DFT results

CoRu₃(101̄2) slab (P6̄m2)
functional: r²SCAN
surface energy per unit area: 2.85 J/m2

V2IrB2 (Pnnm), (031) surface
functional: r²SCAN
surface energy per unit area: 3.00 J/m2